| Compound | System | Theory | Remark | F 1s BE (vs. E_vac of the adsorbate-free surface, one-point calibration to experiment) [eV] |
|---|---|---|---|---|
| hydroxylated (001) surface of monoclinic HfO2 with 7.6 bridging OH groups per nm² | F atom (bonded to Mo; F-Mo 1.84 Å; one of 2 alike) of intact adsorbed MoF6, at a coverage of 0.95/nm² | HSE06 ΔSCF on r2SCAN+rVV10 geometries | its lab check passed, but had no case like this; at best metastable, as a reacted form is lower; less sure, as electrons probably drifted into a level that the hole pulls down | 690.34 |